Computed values

Crystal	System	Functional	Remark	Local cation–anion polar displacement normal to the interface at cation plane 13 [Å]	Local cation–anion polar displacement normal to the interface at cation plane 14 [Å]	Local cation–anion polar displacement normal to the interface at cation plane 15 [Å]	Local cation–anion polar displacement normal to the interface at cation plane 16 [Å]
tetragonal P4mm PbZr0.5Ti0.5O3(001) slab between two Co-terminated CoAl(001) contacts held at the same potential	16 cation planes thick, ending in (Zr,Ti)O2 below and PbO above, ordered alloy, CsCl-type CoAl strained to fit the film, abrupt single-domain model, polarized toward the top interface, planes counted from the interface that the polarization points away from	r²SCAN+rVV10	not checked against measurements	0.33	0.41	0.35	0.26